Crystal  Space group  System  Functional  Remark  Result
B2NbO6Sr  No. 148  -  PBEsol+DMFT  -  max. long-lived d moment (PM state) 0.911 μB; maximum equal-time d-shell moment 1.477 μB
(001)-oriented Ag2Ba2S2Se surface  No. 12  film thickness 11.9 Å  HSE06 hybrid DFT  -  CBM depth below vacuum 2.64 eV
(110)-oriented HfN4TiZr2 surface  No. 99  film thickness 9.0 Å  r²SCAN+SOC  doubtful: it includes the strain energy of another functional's geometry  E_surf 1.55 J/m^2
Mg2SeTe  R3m  -  optPBE-vdW  -  computed largest energy gap near the Fermi level 1.823 eV; computed HOMO-LUMO energy gap ΔEHL 1.823 eV